First-principles data

transition-state theory on RPBE//r2SCAN+rVV10 gives the reaction Cl* + H* → HCl(g) (recombinative desorption) at the two atoms of one dimer (Si-Cl and Si-H) on otherwise H-covered Si(001)-2×1 under −3.0% in-plane strain (2.22 nm² cell) (remark: r2SCAN+rVV10 missed its lab check on barriers; the products lie above the transition state; the saddle may be that of another motion) a log10 of the rate constant of crossing the barrier in s⁻¹ (400 °C) of -3.8, a log10 of the rate constant of crossing the barrier in s⁻¹ (600 °C) of 0.5, a log10 of the rate constant of crossing the barrier in s⁻¹ (800 °C) of 3.1 and a log10 of the rate constant of crossing the barrier in s⁻¹ (1000 °C) of 5.0. transition-state theory on ωB97M-V//r2SCAN+rVV10 gives the etch step (*NH)(*O)2SiF + HF(g) + HF(g) → (*O)2SiF2···*NH2 + HF(g) (HF adding across the Si-N back bond, with a second HF as the proton's relay; NH in place of one of the site's O neighbours) on α-cristobalite SiO2(101) with 4.9 single silanols per nm² (1.63 nm² cell) (remark: r2SCAN+rVV10 missed its lab check on barriers; the products lie above the transition state) a log10 of the rate constant of crossing the barrier in s⁻¹ (from the adsorbed state, 25 °C) of 2.2, a log10 of the rate constant of crossing the barrier in s⁻¹ (from the adsorbed state, 250 °C) of 6.3 and a log10 of the rate constant of crossing the barrier in s⁻¹ (from the adsorbed state, 600 °C) of 8.4. transition-state theory on RPBE//r2SCAN+rVV10 predicts that the reaction SiHCl* → SiCl* + H* (decomposition of an adsorbed fragment; the group's H moves to a surface Ge atom that is bonded to its site) bridging neighbouring atoms of two dimers in one row (Ge and Ge) on Ge monolayer on Si(001)-(2×1), bare except at the reaction site (2.36 nm² cell) (remark: r2SCAN+rVV10 missed its lab check on barriers; a state with two lone dangling bonds may have a lower, spin-polarized form) has a log10 of the rate constant of crossing the barrier in s⁻¹ (from the start of the path, 400 °C) of 7.4, a log10 of the rate constant of crossing the barrier in s⁻¹ (from the start of the path, 600 °C) of 8.8, a log10 of the rate constant of crossing the barrier in s⁻¹ (from the start of the path, 800 °C) of 9.7 and a log10 of the rate constant of crossing the barrier in s⁻¹ (from the start of the path, 1000 °C) of 10.3.